NbGaSb (space group P4/nmm); r²SCAN; states at Fermi level with spin-orbit coupling: 0.44 per eV per atom
Mn₂Hf (space group P6₃/mmc, no. 194); r²SCAN; states at Fermi level with spin-orbit coupling: 0.49 per eV per atom; cohesive energy with spin-orbit coupling: 4.36 eV/atom
Rh₃Mg₂Sb (space group P-3m1, no. 164); r²SCAN; states at Fermi level with spin-orbit coupling: 0.35 per eV per atom
WTiSi (space group Pnma, no. 62); r²SCAN; states at Fermi level with spin-orbit coupling: 0.41 per eV per atom; cohesive energy with spin-orbit coupling: 6.20 eV/atom
Ag₅Si₂Te₇ (space group C2, no. 5); r²SCAN+rVV10; states at Fermi level with spin-orbit coupling: 0.40 per eV per atom
Ir₃TiSc₂ (space group Cmmm, no. 65); r²SCAN; states at Fermi level with spin-orbit coupling: 0.60 per eV per atom; cohesive energy with spin-orbit coupling: 6.32 eV/atom
TaCoTe₃ (space group P2₁/m, no. 11); r²SCAN+rVV10; states at Fermi level with spin-orbit coupling: 0.35 per eV per atom
CuPtLa₂ (space group Pmc2₁, no. 26); r²SCAN; states at Fermi level with spin-orbit coupling: 0.84 per eV per atom; cohesive energy with spin-orbit coupling: 4.90 eV/atom